DFT results

When gaseous InBr2I⁺ (doublet, cation of: dibromoiodoindium) is calculated with ωB97X-D3(BJ), the shortest In–Br bond length (central atom to ligand) is 2.352 Å, the center-to-ligand d_max(In–Br) is 2.453 Å, the r(In-I) is 2.674 Å, the bromine–indium–bromine angle is 145 degrees, the smallest bromine–indium–iodine angle is 76 degrees and the θ_max(Br–In–I) is 139 degrees.
When gaseous InBr3(PMe3)⁺ (doublet, in loosely held pieces, cation of: tribromo(trimethylphosphine)indium) is calculated with ωB97X-D3(BJ), the In-Br distance (min.) is 2.382 Å and the r(In-P) is 4.130 Å.
We ran ωB97X-D3(BJ) on gaseous InBr3(C2H4)⁺ (doublet, cation of: tribromo(ethylene)indium) and found that its shortest In–Br bond length (central atom to ligand) is 2.381 Å, its center-to-ligand d_max(In–Br) is 2.522 Å, its shortest In–C bond length (central atom to ligand) is 2.558 Å, its center-to-ligand d_max(In–C) is 2.570 Å, its smallest Br–In–Br bond angle is 71 degrees and its maximum Br-In-Br angle is 132 degrees.